Simulation summary

Formula	Method	Remark	Result
Ag(111) on MoSe2(0001), lattice match 2	r2SCAN+rVV10 with HSE06 band edges	this method failed a lab check: a barrier's change between two metals on one substrate	Schottky barrier height for electrons 0.369 eV; Schottky barrier height for holes 1.03 eV
ZrH2(101) on SrMg2Bi2(10-11)	r2SCAN+rVV10 with HSE06 band edges	this method failed a lab check: a barrier's change between two metals on one substrate	Schottky barrier height for electrons 0.364 eV
GaSb(100) contacted by Ho	r2SCAN with HSE06 band edges	this method failed a lab check: a barrier's change between two contacts on one III–V crystal; this method failed a lab check: a barrier's change between two nitrides or other such compounds on Si or Ge; 4f levels left out	Schottky barrier height for electrons 0.148 eV; Schottky barrier height for holes 0.390 eV
NiSi2(111)–ML GaS interface	r2SCAN+rVV10 with HSE06 band edges	this method failed a lab check: a barrier's change between two contacts, against spectra	Schottky barrier height for electrons 0.908 eV; Schottky barrier height for holes 2.37 eV
Y2C(10-14) on AlInN2(110) [wurtzite (10-10)]	r2SCAN+rVV10 with HSE06 band edges	this method failed a lab check: a barrier's change between two metals on one substrate	Schottky barrier height for electrons -0.00770 eV; Schottky barrier height for holes 2.52 eV
Hf0.6B0.4O1.8/4H-SiC stack	r2SCAN with hybrid band edges	a learned potential made the glass; this method failed a lab check: barrier for electrons	CBO (barrier for electrons) 1.33 eV
Pd2Si(11-21) on GdScO3(110)	r2SCAN+rVV10 with HSE06 band edges	this method failed a lab check: a barrier's change between two metals on one substrate; 4f levels left out	Schottky barrier height for electrons 3.09 eV; Schottky barrier height for holes 3.19 eV
interface between Ca(111) and SrF2(111)	r2SCAN+rVV10 with HSE06 band edges	-	Schottky barrier height for electrons 1.15 eV
TmIn3(111) on rhombohedral InSe(0001)	r2SCAN+rVV10 with HSE06 band edges	this method failed a lab check: a barrier's change between two metals on one substrate; 4f levels left out	Schottky barrier height for electrons -0.163 eV; Schottky barrier height for holes 1.29 eV
Ti(10-10) on CuGaO2(01-12)	r2SCAN+rVV10 with HSE06 band edges	this method failed a lab check: a barrier's change between two metals on one substrate	Schottky barrier height for electrons 1.15 eV; Schottky barrier height for holes 1.29 eV
HfGe2(010) on SiC(110) [F-43m]	r2SCAN+rVV10 with HSE06 band edges	this method failed a lab check: a barrier's change between two metals on one substrate	Schottky barrier height for electrons 0.460 eV; Schottky barrier height for holes 1.76 eV
Pd5B2(100) on V2Se9(110)	r2SCAN+rVV10 with HSE06 band edges	this method failed a lab check: a barrier's change between two metals on one substrate	Schottky barrier height for electrons 0.852 eV; Schottky barrier height for holes 0.681 eV
P63mc MoN(10-10) on P4/nmm SrTiN2(001)	r2SCAN+rVV10 with HSE06 band edges	this method failed a lab check: a barrier's change between two metals on one substrate	Schottky barrier height for electrons 0.0281 eV; Schottky barrier height for holes 1.89 eV
LaSe(100) on MgGeAs2(001)	r2SCAN+rVV10 with HSE06 band edges	this method failed a lab check: a barrier's change between two metals on one substrate	Schottky barrier height for electrons 1.11 eV; Schottky barrier height for holes 0.403 eV
Cu3Sn(001) on triclinic HfZrO4(101) [baddeleyite (-101)]	r2SCAN+rVV10 with HSE06 band edges	this method failed a lab check: a barrier's change between two metals on one substrate	Schottky barrier height for electrons 1.93 eV; Schottky barrier height for holes 3.44 eV
Cmcm LaRh(010) on F-43m BN(110), fit 2	r2SCAN+rVV10 with HSE06 band edges	this method failed a lab check: a barrier's change between two metals on one substrate	Schottky barrier height for electrons 2.09 eV; Schottky barrier height for holes 3.70 eV